Computed values

[PBE+D3(BJ)] Ge, freestanding sheet: density of states N(E) averaged over approximately EF ± 0.2 eV = 0.173 states/eV per atom